Computed values

Compound, Space group, Functional, Reaction energy for releasing solid Mn [eV per Mn atom]
antiperovskite Mn3NPt, Pm-3m, r²SCAN, 0.61